First-principles data

rev-vdW-DF2 run on pristine (101) face of TiO₂ in the anatase structure, ordered monolayer of the sulfonic acid C8H18O3S (R-SO3H → RSO3* + H*, R = octyl, H* on a surface anion), surface density 2.58 molecules per nm², 1 in each cell (remark: not checked against measurements) finished: grafting energy per molecule from the vapour onto the ungrafted surface (favourable when negative) = -2.40 eV, area-normalised energy of reaction between the uncoated substrate and the vapour (negative when exothermic) = -6.2 eV/nm²